DFT results

According to r2SCAN meta-GGA, Sc4PdGa12 (space group Im-3m) has a n(Sc 3d) per atom summed over filled states of 2.0, a scandium 3d band centre (filled states only, Fermi level at zero) of -2.24 eV, a n(Pd 4d) per atom summed over filled states of 9.2, a palladium 4d band centre (filled states only, Fermi level at zero) of -4.36 eV, a n(Ga 4s) per atom summed over filled states of 1.1 and a gallium 4s band centre (filled states only, Fermi level at zero) of -6.67 eV.